Simulation summary

compound; symmetry; case; theory; remark; result
amorphous TiO2 surface with an OH density of 4.1 nm⁻²; -; reaction O-H* + HfCp2Me2 → O-Hf(C5H5)Me2* + CpH (HfCp2Me2 = bis(cyclopentadienyl)dimethylhafnium), 1.46 nm² periodic slab model; rev-vdW-DF2//r2SCAN+rVV10; "r2SCAN+rVV10 missed its lab check on barriers; one patch of a glass that a learned potential made"; "activation energy from the adsorbed state 1.10 eV; TS energy relative to separated reactants 0.19 eV"
a-InGaZnO4 (cooling rate 3 K/ps); -; O atom (neighbours Ga at 1.85 Å (which has 4 O), Ga at 1.88 Å (5 O), Zn at 1.94 Å (4 O)), quenched structure 1, no defects, broadening of 1 eV, energy axis shifted so the ZnO peak matches experiment; LAK with a full core hole on r2SCAN geometries; "not checked against measurements; a learned potential made the glass"; "oxygen K-edge photoabsorption cross section at peak 1 of 2 1.31 Mb; absolute height of the 2nd of 2 peaks in the oxygen K-edge absorption spectrum 0.39 Mb"
gas-phase dissociative electron attachment e⁻ + InCl(NMe2) → In(NMe2) + Cl⁻; -; -; r2SCAN-D4//ωB97X-D3(BJ); not checked against measurements; thermochemical threshold E_th(0 K) -0.93 eV
methylated a-SiO2 (SiOCH model) with 2.8 Si-CH3 and 1.4 OH per nm²; -; "bis(ethylcyclopentadienyl)ruthenium adsorbed on a full inhibitor layer of hexamethyldisilazane (bound by SiMe3(NHSiMe3) + H* → SiC3H9* + SiC3H11N; 0.7 per nm²), in-plane cell area 1.45 nm², pressure of the gas 10 Pa"; transition-state theory on rev-vdW-DF2//r2SCAN+rVV10; "not checked against measurements; one patch of a glass that a learned potential made; the slab may have a lower form; with estimated vibrations"; log10 of the equilibrium site occupancy (fraction of sites) by the intact molecule at 250 °C, neglecting reactions -9.0
Ir_3 cluster on the clean TiN(100) surface; -; most stable configuration found, no reaction with the surface; RPBE; the same calculation in r2SCAN+rVV10 missed its lab check; "cluster binding energy per atom vs. separated adatoms on the surface (positive = bound) 0.85 eV; detachment energy of one atom to an isolated adatom 1.72 eV; E_form per atom (vs. bulk metal) 1.78 eV; E_b/n relative to isolated gas-phase atoms (positive = bound) 4.75 eV"
Cl2 adsorption on fluorinated β-Ga2O3(010) (2.9 F_t and 8.7 F_br per nm²); -; associative (non-dissociative) adsorption at 0.73 nm⁻²; ωB97M-V//r2SCAN+rVV10; "not checked against measurements; the surface is metastable, as it has a lower form"; adsorption energy E_ads (negative = exothermic) -0.54 eV
AlMe2Cl adsorbed on β-Si3N4(0001) with 6.0 Cl and 6.0 NH per nm²; -; associative (non-dissociative) adsorption at 0.67 nm⁻²; CCSD(T)-corrected RPA+rSE//r2SCAN+rVV10; "not checked against measurements; counts from the monomer, though the vapour can be largely dimers; at best metastable, as a reacted form is lower in r2SCAN+rVV10"; adsorption energy E_ads (negative = exothermic) -0.40 eV
Pd_W substitutional defect in amorphous WN; -; site average; r2SCAN meta-GGA; "not checked against measurements; a learned potential made the glass; some hops differ from the host atom's; only 2 sites gave a value; sites were chosen for an easy hop of the host's atom"; difference in vacancy-mediated diffusion activation energy from W self-diffusion, taken as barrier difference less vacancy binding energy -0.99 eV
Co(Me-amd)2 adsorbed on Si-terminated CoSi2(111); -; Me-amd: N,N'-dimethylacetamidinate; RPBE//rev-vdW-DF2; the same calculation in rev-vdW-DF2 missed its lab check on binding energies; "adsorption Gibbs free energy ΔG_ads(T, p) at T = 200 °C and p = 10 Pa, harmonic approximation 0.17 eV; adsorption Gibbs free energy ΔG_ads(T, p) at T = 300 °C and p = 10 Pa, harmonic approximation 0.56 eV; adsorption Gibbs free energy ΔG_ads(T, p) at T = 400 °C and p = 10 Pa, harmonic approximation 0.94 eV"
4H-CSi; #186; strontium at the silicon position, 2a site, CN = 4 (C), d_avg = 1.88 Å; HSE06 hybrid DFT; -; "highest thermodynamically stable charge state 2 e; q_min (lowest stable charge state) -2 e"
amorphous In-Ga-Zn oxide (In:Ga:Zn = 2:3:1); -; nearest metal to an H on metal at interstitial H (charge -1); HSE06 on r2SCAN geometries; "such values missed their lab check; a learned potential made the glass; most sites include a lasting rearrangement of the glass; most sites probably have a lower form"; "gallium-71 quadrupolar coupling magnitude C_Q averaged across 4 sites where the atom is gallium 17.2 MHz; smallest magnitude of the ⁷¹Ga quadrupole coupling constant C_Q over 4 sites where the metal is Ga 10.2 MHz; maximum magnitude of C_Q(⁷¹Ga) over 4 such Ga sites 26.9 MHz; standard deviation (1σ) of the magnitude of the ⁷¹Ga quadrupolar coupling constant C_Q over 4 sites where that atom is Ga 7.5 MHz"
antipolar Pbca phase of HfO2 with 6.25% Ce substitution on the cation sublattice; -; epitaxial constraint: polar phase (001), biaxial strain +2%, orientation of lowest energy for this phase, 1 SQS, Hf30Ce2O64; HSE06 on r2SCAN+rVV10 geometries; not checked against measurements; "HOMO energy relative to the polar Pca2_1 film, anion-aligned -0.11 eV; lowest unoccupied level relative to that of the polar Pca21 film, aligned at the anions 0.07 eV"
clean wurtzite ZnO(10-10); -; "N atom (in C2H6N; bonded to 2 C, and to Zn of the surface) of the adsorbed product of the step Hf(NMe2)4 → Hf(NMe2)3* + NMe2*, adsorbed at an areal density of 0.75/nm²"; HSE06 ΔSCF on r2SCAN+rVV10 geometries; "not checked against measurements; the product may have lower forms"; N 1s core-level shift with respect to N bound to 2 C and Hf in gas-phase Hf(NMe2)4 -0.77 eV
Si(100)-(2×1):Cl with one Cl per dimer Si atom; -; one impact of a neutral 25 eV Ar atom, incident along the normal, on a line that passes 1.91 Å from Si 1.2 Å below the top and 0.14 Å from Si 2.5 Å below the top, slab at 0 K, at the moment of the greatest force on the projectile; r2SCAN+rVV10 on r2SCAN geometries; "not checked against measurements; one trajectory, not a mean"; potential energy relative to the slab at rest and the projectile at infinity 13.75 eV
dissociation of MoO2(NH3)* into MoO2* and NH3* on Mo/N-terminated β-Mo2N(001); -; -; harmonic transition-state theory on r2SCAN+rVV10//rev-vdW-DF2; "the same calculation in rev-vdW-DF2 missed its lab check on barriers; the program warned about an electronic state"; common logarithm of the rate constant of the back reaction in s⁻¹ per site, at 300 °C and unit coverages 6.4
SiMeCl3 adsorbed on Ru(0001), with a quarter layer of O in hcp hollows (2×2); -; coverage 0.99 per nm², intact; rev-vdW-DF2; at best metastable, as a reacted form is lower in r2SCAN+rVV10; d_min(Cl_ads-Ru_surf) 2.60 Å
polar orthorhombic O2Zr; -; interstitial fluorine; r2SCAN with HSE06 band edges; "a lower state may be missing; such peaks were too low in GaN"; free-to-bound emission peak (radiative electron capture, initial q = 0) 2.55 eV
antipolar orthorhombic Hf0.5Zr0.5O2 (Pbca) with 9.38% N substitution on the anion sublattice and 4.69% compensating vacancies on the O sublattice; -; fully relaxed, single Hf16Zr16O55N6 SQS; r2SCAN+rVV10; "not checked against measurements; a more distorted form of the stress-free polar phase is lower"; energy above the polar orthorhombic phase (Pca2_1) -22.0 meV per formula unit
gas-phase reaction Ge(NHtBu)4 → Ge(NH2)(NHtBu)3 + Me2C=CH2; -; -; PBE0-D3(BJ); -; "imaginary frequency of the transition state (absolute value) 1010 cm-1; breaking C-H bond length in the transition state 1.699 Å; breaking N-C bond length in the transition state 1.566 Å; forming N-H bond length in the transition state 1.136 Å"
Zr2Al2O7 in the amorphous state; -; reaction Al-O + NH3 → Al-NH2 + H-O of one molecule with one Al-O bond, typical-bond average, N = 3; r2SCAN on r2SCAN+rVV10 geometries; "the same calculation in r2SCAN+rVV10 missed its lab check on reaction energies; a learned potential made the glass; the search is unsure in glasses with a metal; at some sites the attacked bond doesn't fully break; at some sites it includes a lasting rearrangement of the glass"; energy change on reaction, starting from the free gas and the gas-free glass (negative when favoured) 1.81 eV
In-Ga-O in the amorphous phase (In:Ga at. ratio 1:1); -; "O atom (neighbours Ga at 1.86 Å (which has 5 O), Ga at 1.88 Å (6 O), In at 2.07 Å (4 O); 3.52 Å from the defect) at an O vacancy (charge 0; the missing O was bonded to 1 In and 3 Ga; nearest metals In at 1.5 Å, Ga at 1.6 Å, Ga at 2.7 Å, Ga at 2.7 Å and Ga at 3.1 Å)"; r2SCAN with a full core hole; "such values missed their lab check; a learned potential made the glass; includes a lasting rearrangement of the glass"; "defect-induced shift of the same atom's O K-edge onset 0.21 eV; ΔE_centroid (O K-edge XAS, relative to the same atom without the defect) 0.16 eV"
the reaction Ni(acac)* → Ni* + acac* on Al/Ni-terminated NiAl(110); -; acac: acetylacetonate; r2SCAN+rVV10//rev-vdW-DF2; the same calculation in rev-vdW-DF2 missed its lab check; reaction barrier measured from the adsorbed reactant 1.03 eV
gas-phase reaction Al(NMe2)3 → AlH(NMe2)2 + MeN=CH2; -; -; ωB97M-V//PBE0-D3(BJ); not checked against measurements; "H_TS − H_reactants at 298 K, single step 181.4 kJ mol⁻¹; one-step Gibbs energy of the transition state relative to the reactants at 298 K and 1 bar 177 kJ mol⁻¹; one-step Gibbs energy of the transition state relative to the reactants at 500 K and 1 bar 176 kJ mol⁻¹; one-step Gibbs energy of the transition state relative to the reactants at 700 K and 1 bar 175 kJ mol⁻¹"
gas-phase dissociative ionization e⁻ + Nb(O)Me → NbMe⁺ + O + 2 e⁻; -; -; CCSD(T)//ωB97X-D3(BJ); "not checked against measurements; some of this molecule's thresholds have a large triples correction"; thermochemical threshold E_th(0 K) 14.45 eV
cleavage of SiF3CH3* into CH3* and SiF3* on PtSi(011) terminated by Si (axis convention b < a < c); -; -; harmonic transition-state theory on r2SCAN+rVV10//rev-vdW-DF2; the same calculation in rev-vdW-DF2 missed its lab check on barriers; "log10(k_f/s⁻¹) at 200 °C -4.7; log10(k_f/s⁻¹) at 300 °C -1.8; log10(k_f/s⁻¹) at 400 °C 0.2; common logarithm of the rate constant of the back reaction in s⁻¹ per site, at 300 °C and unit coverages -13.0; reactive sticking coefficient at 300 °C (log10) -14.6"
Cu2O(100) with bridging OH at an areal density of 5.6/nm², standing in for copper's native oxide; -; "reaction C6H6N* + H* → aniline at a full inhibitor layer of aniline (bound by aniline + OH* → C6H6N* + H2O; 4.2 per nm²), 1.43 nm² periodic slab model"; transition-state theory on rev-vdW-DF2//r2SCAN+rVV10; r2SCAN+rVV10 missed its lab check on layers' densities and losses; "activation energy from the local Arrhenius slope for gaseous product desorption at 250 °C 1.53 eV; log10 of the rate coefficient for desorption of the gaseous product in s⁻¹ at 250 °C 3.7"
Si-Br cleavage reaction between the HF2⁻ anion and halogen-etched silicon in aqueous media (cluster model: SiH2(SiH3)-Br); -; microsolvated by 3 extra waters, 1 mol/L etchant, associative route; DLPNO-CCSD(T)/CBS//B3LYP-D4 plus ωB97M-V/SMD solvation; "this method missed its lab check; rough, as its top isn't a saddle"; "Gibbs free energy barrier at 25 °C (largest rise from the reactants or any preceding minimum) 35.0 kJ mol⁻¹; log10 of the Eyring rate constant per bond (s⁻¹) at 25 °C and 1 M etchant 6.7"
NH3* dissociation to NH2* + H* on NH/Mo(110) with 7.1 NH species/nm²; -; periodic surface cell of 1.12 square nanometres; r2SCAN+rVV10//rev-vdW-DF2; "the same calculation in rev-vdW-DF2 missed its lab check on clean surfaces' barriers; the layer rearranges into a lower form than its reference; the layer has a lower arrangement that the search missed; counts from the reactant's rearranged layer; the search may have missed a lower arrangement of the layer"; reaction barrier measured from the adsorbed reactant 0.65 eV
In-Ga-O in the amorphous phase (In:Ga at. ratio 2:1); -; "O atom (bonded to 2 In and 1 Ga; 3.78 Å from the defect) at an O vacancy (charge 0; the missing O was bonded to 2 In and 1 Ga; nearest metals In at 1.5 Å, In at 1.8 Å, Ga at 1.9 Å, Ga at 3.5 Å and In at 3.6 Å)"; r2SCAN meta-GGA; "such values missed their lab check; a learned potential made the glass"; "¹⁷O QCC (C_Q) 5.60 MHz; EFG asymmetry parameter η 0.71"
gas-phase dissociative ionization e⁻ + Fe(OH)(Me-amd) → Fe(OH)⁺ + Me-amd + 2 e⁻; -; Me-amd: N,N'-dimethylacetamidinato; ωB97M-V//ωB97X-D3(BJ); not checked against measurements; thermochemical threshold E_th(0 K) 11.61 eV
(10-14) NiCl2 with one additional NiCl2 unit; -; reaction Ni(CO)2* + 2 Cl* → NiCl2(CO)2(g) at the added Ni atom (originally bonded to 4 Cl), in-plane supercell area: 1.44 nm2; HSE06-D3(BJ)//r2SCAN+rVV10; not checked against measurements; energy required for desorption of the etch product 1.20 eV
gaseous ClO2F⁻; -; doublet, much stretched, anion of: fluorodioxochlorine; ωB97X-D3(BJ); -; "shortest Cl–O distance 1.484 Å; Cl-F internuclear distance 2.319 Å"